Computed values

compound & space group & method & ΔE_mix vs. Cmcm BaCaZn and Cmcm BaCaCd [meV atom⁻¹] \\
\hline
Ba2Ca2ZnCd & Pm & DFT-PBEsol & 5.459 \\